r²SCAN with half a core hole predicts that an O atom (of a hydroxyl; neighbours Ga at 1.85 Å (which has 4 O), Zn at 1.97 Å (4 O); H at 0.971 Å; 0.97 Å from the defect) at interstitial H (charge +1; as a hydroxyl; nearest metals Ga at 2.4 Å, Zn at 2.6 Å, Ga at 2.7 Å, Zn at 2.9 Å and Ga at 3.1 Å) in amorphous ternary oxide containing gallium and zinc in a mole ratio of 1 to 1 (remark: such values missed their lab check; a learned potential made the glass) has an O K-edge XAS onset shift vs. the same atom in the defect-free structure of 2.26 eV and an O K-edge NEXAFS centroid shift referenced to the same atom without the defect of 1.13 eV.

r²SCAN+rVV10 predicts that H-covered rutile SnO$_{2}$(110) at 9.3 H/nm², starting from the bare surface (1.29 nm² supercell) (remark: a rebuilt layer, which a real surface needn't reach; sensitive to the slab's thickness) has a vacuum-referenced VBM of the slab's upper half of -4.34 eV and a conduction band edge of the slab's upper half on the absolute (vacuum) scale of -2.88 eV.

optB88-vdW//rev-vdW-DF2 gives Si$_{2}$Cl$_{6}$ on Me-amd-precovered Ni/Si-terminated NiSi(111) (1.9 Me-amd/nm²) (1.54 nm² cell, Me-amd: N,N'-dimethylacetamidinate) (remark: the same calculation in rev-vdW-DF2 missed its lab check on clean surfaces; the search may have missed a lower arrangement of the layer) an E$_{ad}$ (negative = bound) of -0.93 eV.

DFT (r2SCAN) predicts that Mg on the Ti sublattice at the (131) twin in C54 TiSi$_{2}$ (1.37 solute atoms per nm², with a the shortest axis and c the longest) has a minimum Mg-Si distance of 2.54 angstrom, a minimum Mg-Ti distance of 3.10 angstrom, a Bader partial charge on the Mg solute of 1.62 e and a grain boundary expansion relative to the clean boundary, measured along the boundary normal of 0.06 angstrom.